formula & space group & functional & electron effective mass [m_e] \\
\hline
Cs2PdBr3Cl & #38 & r2SCAN+rVV10 & 1.20 \\
La2O(CN2)2 & #15 & r2SCAN & 1.70 \\